Simulation summary

At the HSE12s level, HfGe (space group Cmcm) (remark: doubtful: it includes the strain energy of another functional's geometry) shows an E − E(Fm-3m) of -23.50 meV atom⁻¹.